ordered ZnSe0.25Te0.75 (space group Cmmm) by DFT-PBEsol → elastic Debye temperature 227.7 K
ordered InP0.5As0.5 (space group Pm) by PET-MAD-S 1.6 (machine-learned potential) → elastic Debye temperature 252.7 K
CrFrSe2 (space group R-3m) by DFT-r2SCAN → elastic Debye temperature 229.9 K
ordered Ba2AuAs0.5P0.5 (space group P2/m) by DFT-r2SCAN → elastic Debye temperature 158.1 K
Ta2Sn (space group I4/mmm) by DFT-PBEsol → elastic Debye temperature 315.6 K
IrNbSi (space group Pnma), lattice parameters set to ZrIrSi values by DFT-PBEsol → elastic Debye temperature 397.7 K
ordered Sn0.3Ge0.4Si0.3 (space group Imm2) by SevenNet-0 (machine-learned potential) → elastic Debye temperature 204.7 K
ordered Ga0.5Al0.5P0.5Sb0.5 (space group P-4m2) by DFT-PBEsol → elastic Debye temperature 337.7 K, hole mass (harmonic mean over directions) 0.152 m_e